| Compound | Symmetry | System | Method | Result |
|---|---|---|---|---|
| Cu2HfSe3 | C2/m | - | PET-OMat-S (machine-learned potential) | volume 21 Å³/atom |
| CsNaMoCl6 | P312 | +2.4% biaxial strain parallel to (0001) | LDA | magnetic moment 0.2 μB/atom |